According to the study of adsorption in HSE06+D4 (starting from r2SCAN's structures), the (10-17) surface of Cu6Au in R-3m has an E_ads(H) from HSE06+D4 of -0.32 eV, an E_ads(S) from HSE06+D4 of -1.78 eV and a HSE06-D4 adsorption energy of H relative to that of S of 1.46 eV.

According to r2SCAN+rVV10, orthorhombic AlCu2La2 in Immm has a shear modulus of 17 GPa and a Young's modulus of 46 GPa.